{"formula": "tetragonal garnet CaGeO₃", "case": "missing O atom (V_O), 16f (0.07, 0.33, 0.03), growth conditions giving the lowest defect formation energy", "xc": "r²SCAN with HSE06 band edges", "remark": "further charges may be stable", "formation energy with the Fermi level at midgap [eV]": 0.60}